HSE06 (partly with r²SCAN force constants) + T-matrix gives interstitial Fe in wurtzite AlN (P63mc) (charge +1, 3 unpaired electrons) (remark: not checked against measurements; the defect's scattering is probably a little low; a weak resonance can come from the cell's size; leaves out scattering by the defect's spin or reorientation) a resonance frequency for phonon scattering of 5.0 THz.

PBEsol (partly with r²SCAN force constants) + T-matrix predicts that Sb on B's site in zinc-blende BP (F-43m) (neutral) (remark: not checked against measurements; rough, as its electronic state depends on the k-points) has a resonance frequency for phonon scattering of 2.2 THz.